Computed values

DFT-PBE gives tetragonal SrAgSeF (P4/nmm) a computed minimum direct band gap of 1.029 eV. PBEsol+SOC predicts that an ultrathin sheet of GaAlTe2 (biaxial strain ε_∥ = +1.6%) has a computed minimum direct band gap of 1.789 eV. DFT-PBE gives tetragonal TiVCd (I4mm) a N(E) within ~0.2 eV of E_F of 1.017 states/eV per atom and a Fermi-surface average of v_F of 2.500 10⁵ m/s. DFT-r2SCAN predicts that tetragonal WReO6 (P4/mmm) (at p = 4 GPa) has a N(E) within ~0.2 eV of E_F of 0.159 states/eV per atom. DFT-PBEsol gives CoIr2 (P-3m1) (+3% biaxial strain in the (0001) plane) an out-of-plane strain normal to (0001) of -1.487 %. GFN1-xTB (tight binding) gives rhombohedral Ag2ClBr (R-3m) (biaxial ε_∥ = -3%, (0001) plane) a volume per atom of 23.2 A^3/atom. DFT (LDA) gives hexagonal HfZrN2 (P-6m2) (biaxial ε_∥ = +0.8%, (0001) plane) an out-of-plane strain normal to (0001) of -0.379 %. DFT-r2SCAN gives AuFeMn2O6 (R3) a largest single-site spin moment (m_max) of 3.683 Bohr magnetons.